| Formula | Case | Method | Remark | s-orbital spin population in the atom's PAW sphere [electrons] |
|---|---|---|---|---|
| amorphous InGaZnO4 | H atom (neighbours Zn at 1.78 Å (which has 4 O); nearest O at 2.42 and 2.59 Å) with the most spin in its sphere at interstitial H (charge 0; as H on metal; nearest metals Zn at 1.8 Å, Zn at 2.7 Å, Ga at 3.0 Å, Ga at 3.3 Å and Ga at 3.3 Å) | HSE06 on r2SCAN geometries | a learned potential made the glass; this form is never the stable one in HSE06 | 0.310 |